Computed values

Ga3AlN4 (Pm, monoclinic)
functional: TASK
calculated excess of the least direct gap over the band gap in TASK: 0.00 eV